| Crystal | System | Functional | Remark | Segregation energy to the free surface from an interstitial site in bulk molybdenum, solute left where cleavage leaves it (negative if bound) [eV] |
|---|---|---|---|---|
| bcc Mo Σ5 (210)[001] symmetrical tilt grain boundary with C impurity | 0.89 nm² per solute atom | r²SCAN | not checked against measurements | -2.21 |